Computed values

Compound  System  Method  Remark  Calculated mean energy of the second-lowest Ti d level in the gap (above the valence band edge) [eV]  Calculated bottom of the second-lowest Ti d level in the gap (above the valence band edge) [eV]  Calculated top of the second-lowest Ti d level in the gap (above the valence band edge) [eV]  Filling of the second-lowest Ti d level in the gap [%]  Share on Ti of the second-lowest Ti d level in the gap [%]
3C-SiC (F-43m) with Ti on 3.12% of the C sites (1.5×10²¹ cm⁻³)  periodic array of neutral dopants, at the undoped r2SCAN lattice, site symmetry 3m, no spin-orbit coupling  HSE06 on r2SCAN geometries  not checked against measurements  2.10  2.10  2.10  100  44